Calculations on SrAuNi4 (space group P-6m2) with PET-OMat-S (machine-learned potential) yield a B0 of 108 GPa. Calculations on Ba3SrFe2O6 (space group C2) with LDA yield a magnetic moment of 0.49 μ_B/atom. Calculations on LaTiNO2 (space group Pmma) with LAK yield a theoretical direct gap Eg,dir of 1.290 eV. Calculations on Ba2PtNi3 (space group R-3m) with MACE-MPA-0 (machine-learned potential) yield a lowest optical phonon frequency at Γ (imaginary shown as negative) of 45.51 cm-1. With GGA-PBEsol, we obtain for CrPt9Ag2 (space group P4/mmm) a spin polarization ratio near the Fermi energy of 17.43 %. With GW (G0W0 from PBEsol), we obtain for Sc3GaAl3P7 (space group R3m) a theoretical electronic band gap of 2.16 eV. With r²SCAN, we obtain for Ba2YAgO4 (space group P4/mmm) a hole effective mass (harmonic mean over directions) of 0.876 m_0. Calculations on Co3RuNi4Si4 (space group P-1) (-2% biaxial strain in the (100) plane) with r²SCAN yield a longest Si–X distance (X = first-shell neighbor) of 2.783 Å and a strain along the (100) plane normal of 2.190 %.